We ran r²SCAN on NbAuAl (space group P-6m2, No. 187) and found that its formation energy is -0.29 eV/atom. We ran r2SCAN+U+rVV10 on CrSbO4 (chromium antimonate) (space group P-42_1m, No. 113) and found that its formation energy is -2.00 eV/atom. When BaAg2P4 (space group I4/mmm) is calculated with r²SCAN, the formation energy is -0.35 eV/atom. When Ti2CN (space group Fd-3m) is calculated with PBE, the formation energy is -1.31 eV/atom.